crystal, system, functional, remark, result
thermal ALD process for CoSi2 with Co2(CO)8 as the first precursor and Si2H6 as the second reactant on Si-terminated CoSi2(111), "doses: 10 Pa for 2 s then 100 Pa for 10 s, with 5 s purges", a mean-field microkinetic model on rev-vdW-DF2 (worse than guessing on published processes), "this model missed its lab check; growth from the precursor alone may be false; the model has no sink for the precursor's carbon, so any that stays limits growth; no growth of CoSi2; that may be false, as this functional puts deposition too far uphill", net Co atom uptake per ALD cycle at 200 °C 0.0079 atoms/nm²; net Si atom uptake per ALD cycle at 200 °C 0.016 atoms/nm²
Co growth on Co(0001) by thermal ALD with alternating pulses of Co(acac)2 and Zn(C2H5)2, "doses: 10 Pa for 2 s then 100 Pa for 10 s, with 5 s purges, acac: acetylacetonate", a mean-field microkinetic model on rev-vdW-DF2 (worse than guessing on published processes), "this model missed its lab check; may miss an oxide, with no Hubbard U; the model has no sink for the precursor's carbon, so any that stays limits growth; saturation is unsure, as dense layers rebuild the surface; no growth of Co, with solid C favoured; that may be false, as this functional puts deposition too far uphill; the outcome rests on a by-product's vapour pressure, which is very unsure", net Co atom uptake per ALD cycle at 200 °C 0.00 atoms/nm²